First-principles data

Within DFT (LDA), Sn2Ge2S3Se in Cm (+2% biaxial strain in the (001) plane, other dimensions held) is found to have a strain-induced change in total energy of 6.575 meV/atom and an avg. in-plane stress (+ = tension) of 2.287 GPa.
Zn4MgSe3Te2 in R3m ((0001) biaxial strain, ε = -2%) was studied in DFT-PBEsol, where its strain-induced change in total energy equals 6.805 meV/atom and its avg. in-plane stress (+ = tension) equals -2.205 GPa.